BaCaZrTiO6 in F-43m by DFT (r2SCAN) (remark: doubtful: the cell and its end members may not have kept one structure) -> energy of mixing ΔE_mix (reference states: Ba2ZrTiO6 and Ca2ZrTiO6, both in space group Fm-3m) 11.91 meV/atom